{"compound": "monoclinic Ti2V3C5", "space_group": "#12", "method": "r2SCAN meta-GGA", "r2SCAN logarithmically averaged phonon energy ħω_log [meV]": 31.1, "λ_L (clean limit, r2SCAN) [nm]": 59, "clean-limit coherence length (r2SCAN) [nm]": 26, "Fermi-surface variation of the superconducting energy gap Δ calculated with r2SCAN [%]": 49, "r2SCAN-calculated λ × mean-squared phonon energy [meV²]": 1378}
{"compound": "monoclinic Mg3Nb2O8", "space_group": "#15", "method": "r2SCAN+U", "calculated V(dE_g/dV) [eV]": -1.13, "dE_g/dP [meV per GPa]": 7.9, "calculated direct-gap volume deformation potential a_V [eV]": -1.18}
{"compound": "monoclinic RbNa7Co2O6", "space_group": "#12", "method": "r2SCAN+U", "K_0 [GPa]": 51}
{"compound": "NiPtF6", "space_group": "R-3", "method": "r2SCAN meta-GGA", "formation enthalpy [eV atom⁻¹]": -1.84}
{"compound": "tetragonal Ba2CuScO4", "space_group": "#123", "method": "strained cells' stresses (r2SCAN+U+rVV10)", "longitudinal modulus C_L as entered in AMSET [GPa]": 150}
{"compound": "hexagonal Ni2MnTe3", "space_group": "#194", "method": "r2SCAN+rVV10", "intermediate-to-maximum principal plasma frequency ratio": 0.94, "solar absorptance α_s (flat surface) [%]": 47, "light transmittance τ_v of a layer of thickness 10 nm under daylight illumination [%]": 31, "plasmonic figure of merit −ε′/ε″ at 633 nm": 0.03, "power reflection coefficient at 633 nm [%]": 53, "reflectance contrast between polarisations at 633 nm [points]": 1}
{"compound": "triclinic Ag2HgGeTeS3", "space_group": "#1", "system": "element: Ge", "method": "r2SCAN+rVV10, harmonic", "lowest optical phonon frequency ω_opt(Γ) in r2SCAN (< 0 if imaginary) [cm-1]": 30, "max. phonon frequency at q = 0 (r2SCAN, without NAC) [cm-1]": 362, "r2SCAN frequency of the softest cell-doubling mode (imaginary shown as negative) [cm-1]": 18, "softest unstable phonon frequency calculated with the r2SCAN functional (negative, or 0 if there is none) [cm-1]": 0, "highest phonon frequency calculated with r2SCAN [cm-1]": 381, "average phonon frequency ⟨ω⟩ calculated with r2SCAN [cm-1]": 154}
{"compound": "RbAg2PO4", "space_group": "I-42m", "method": "TASK", "calculated energy difference ΔE_g between the smallest direct and fundamental band gaps in TASK [eV]": 0.81}
{"compound": "CdBe2Se3", "space_group": "Fdd2", "method": "r2SCAN+rVV10", "formation enthalpy [eV atom⁻¹]": -0.82}
{"compound": "monoclinic ZrMoO5", "space_group": "#15", "method": "HSE06 hybrid DFT", "calculated band gap [eV]": 3.64}
{"compound": "orthorhombic CoNiCuGe2", "space_group": "#51", "method": "r2SCAN meta-GGA", "magnetic moment [Bohr magnetons per atom]": 0.00}
{"compound": "monoclinic In4(P2S6)3", "space_group": "#14", "method": "r2SCAN's bands fitted to HSE06's (with spin-orbit coupling)", "E_CBM − E_VBM of the bands used (HSE06+SOC) [eV]": 2.54}
{"compound": "rhombohedral La6MoO12", "space_group": "#148", "method": "r2SCAN meta-GGA", "G-modulus [GPa]": 54, "E-modulus [GPa]": 141}
{"compound": "Y2Te3", "space_group": "Fddd", "system": "gap: HSE06, wavelength: 589, thickness: 500", "method": "r2SCAN with spin-orbit coupling, by independent particles and with the shift to HSE06's gap", "difference in optical absorption threshold between polarizations including spin-orbit interaction [eV]": 0.21, "solar cell efficiency limit η_max at 500 nm absorber thickness including spin-orbit interaction [%]": 10.1, "ε_∞ (IPA+SOC)": 8.20}
{"compound": "tetragonal LaTl2In", "space_group": "#123", "method": "r2SCAN meta-GGA", "magnetic moment [Bohr magnetons per atom]": 0.00}
{"compound": "orthorhombic CaY2Pd3Al3", "space_group": "#38", "method": "linear response in r2SCAN", "electron-phonon coupling constant λ (r2SCAN)": 0.46}